Calculated properties

Formula & Symmetry & Functional & Remark & ΔH_f [eV atom⁻¹] \\
\hline
Al4Co3 & R-3m, rhombohedral & LDA & doubtful: it includes the strain energy of another functional's geometry & -0.51 \\
As6La5Y & C2/m, monoclinic & GGA-PBEsol & - & -1.53 \\